Formula, Space group, Method, Elastic constant C44 [GPa], Poisson's ratio (Hill average), Longitudinal speed of sound in a polycrystal [km/s], Transverse speed of sound in a polycrystal [km/s], Elastic Debye temperature [K]
Cd2CoSn, P63/mmc, MACE-MPA-0 (machine-learned potential), 34.53, 0.325, 3.736, 1.904, 238.0